First-principles data

InSbSeTe2, 2D slab, +1.5% biaxial strain in its plane
functional: DFT-PBE
remark: doubtful
valence band maximum below the vacuum level: 5.61 eV

trigonal In4Se3S (No. 156)
functional: PBEsol+D3(BJ)
reciprocal of the direction-averaged inverse hole effective mass: 0.123 m0

rhombohedral Ti3Zr2N5 (No. 166)
functional: DFT (LDA)
near-Fermi-level density of states (DOS, window half-width ≈ 0.2 eV): 0.380 states/eV per atom

Ba2SrTeO6 (R-3)
functional: GW (G0W0 from PBE)
calculated smallest direct gap: 5.768 eV

tetragonal B12PbSn (No. 123)
functional: PW91
remark: doubtful
reciprocal of the direction-averaged inverse hole effective mass: 0.411 m0

SrAl2ZrO6 (P4/mmm)
functional: PBE0@PBE
calculated smallest direct gap: 5.036 eV

orthorhombic Ti3ZrO8 (No. 21), +0.5% uniaxial strain along [010]
functional: DFT-PBE
V/N: 12.4 A^3/atom

trigonal Ge5Si3 (No. 156)
functional: GFN1-xTB (tight binding)
calculated smallest direct gap: 0.744 eV

monoclinic Cd4HfCaSb4 (No. 10)
functional: DFT-PBEsol
calculated density: 7.328 g/cm3
nearest-neighbor distance averaged over all atoms: 2.921 Å
lattice parameter a: 6.977 Å
cell parameter along the b axis: 5.043 Å
c: 7.446 Å
lattice parameter β (conventional cell): 92.08 °

Cu2WS4 (copper tungsten sulfide), 2D slab, +2% biaxial strain in its plane
functional: WC
electron affinity: 4.18 eV

rhombohedral Ga2In3Sb4As (No. 160)
functional: MACE-MPA-0 (machine-learned potential)
K_0: 44 GPa

tetragonal Ti2CaPbO6 (No. 123)
functional: MACE-MPA-0 (machine-learned potential)
enthalpy of formation: -2.84 eV per atom